Computed values

ordered In0.5Al0.5Sb in P3m1, -2.25% equibiaxial strain in (0001) / hybrid DFT (HSE06) / calculated lowest direct band-gap energy E_dir 1.082 eV
HP1-silicon disulfide, +2.4% strain along [010], no Poisson relaxation / HSE06+D3 / calculated lowest direct band-gap energy E_dir 4.643 eV
Sc2Cu2S2TeSe in Cm / DFT (LDA) / calculated lowest direct band-gap energy E_dir 0.528 eV
platinum(II) sulfide (PtS) in P4_2/m, -0.75% equibiaxial strain in (001) / DFT (PBEsol) / calculated lowest direct band-gap energy E_dir 0.333 eV; vs experiment: unstrained PtS (P42/mmc): optical gap = 0.8 eV (298 K)
La6TeS12 in R-3 / hybrid DFT (HSE06) / calculated lowest direct band-gap energy E_dir 0.405 eV
zinc tin phosphide (ZnSnP2) in P-4m2 / hybrid DFT (HSE06) / calculated lowest direct band-gap energy E_dir 1.407 eV; vs experiment: ZnSnP2 (I-42d): band gap = 1.62 eV
ThK2GeSeS3 in Pm, lattice fixed to that of K2ThSnSeS3 / DFT (r2SCAN) / calculated lowest direct band-gap energy E_dir 2.536 eV
brownmillerite Sr2In2O5 in Ima2, -0.8% uniaxial strain along [100] / DFT (PBEsol) / calculated lowest direct band-gap energy E_dir 1.022 eV